At the r2SCAN level, the (100) AsScY surface [P4/nmm, No. 129] (4.1 Å thick film) shows a work function of 3.38 eV.
At the r2SCAN level, the (11-20) CuNiP<sub>2</sub>Sr<sub>2</sub> surface [P-6m2, No. 187] (7.9 Å thick film) shows a work function of 3.25 eV.
At the r2SCAN level, the (0001) AuCa<sub>4</sub>Pd<sub>2</sub> surface [R-3m, No. 166] (8.1 Å thick film) shows a work function of 2.58 eV.
According to r2SCAN, the (11-20) Cu<sub>2</sub>Ga<sub>2</sub>MgSc surface [P-3m1, No. 164] (10.6 Å thick film) has a work function of 4.21 eV.
According to r2SCAN, the (110) surface of AgCu5Zn4 [P4/mmm] (6.2 Å film) (remark: doubtful: the cells may differ in a second way, such as a distortion that only some of them made, so their differences needn't come from the stated change) has a work function of 4.66 eV.
According to PBEsol, the (110) Au<sub>3</sub>CuPd<sub>2</sub>Sn<sub>6</sub> surface [C2/m, No. 12] (12.3 Å thick film) has a work function of 4.45 eV.
At the HSEsol+SOC level, the (110) HfIrMoZr surface [F-43m, No. 216] (6.9 Å thick film) shows a work function of 4.47 eV.
At the HISS level, the (100) AgBiSn surface [I4mm, No. 107] (8.4 Å thick film) shows a work function of 4.25 eV.
At the PBEsol level, the (110) Ca<sub>2</sub>In<sub>2</sub>NSr<sub>2</sub> surface [I4<sub>1</sub>/amd, No. 141] (7.3 Å thick film) shows a work function of 2.57 eV.
According to PBEsol, the (100) CuGa<sub>2</sub>LaZn surface [I-4m2, No. 119] (4.3 Å thick film) has a work function of 4.02 eV.
According to N12, the (101) surface of NiGe4 [P4/nbm] (5.7 Å film) has a work function of 4.13 eV.
At the PBEsol level, the (11-20) ordered Hf<sub>0.5</sub>Ti<sub>0.5</sub>As<sub>0.5</sub>P<sub>0.5</sub> surface [P-3m1, No. 164] (3.6 Å thick film) shows a work function of 4.80 eV.
According to r2SCAN, the (11-20) AuBi<sub>2</sub>Te surface [R-3m, No. 166] (4.2 Å thick film) has a work function of 4.08 eV.
At the rVV10 level, an atomically thin sheet of MoS<sub>4</sub>Ta [Pmma, No. 51] (layer count 2) shows a work function of 6.11 eV.
At the TM level, the (110) Ba<sub>2</sub>SnZn surface [Fm-3m, No. 225] (5.8 Å thick film) (remark: doubtful) shows a work function of 2.51 eV.
At the PBEsol level, the (10-10) surface of Co2NiGa3 [P-3m1] (3.5 Å film) shows a work function of 4.43 eV.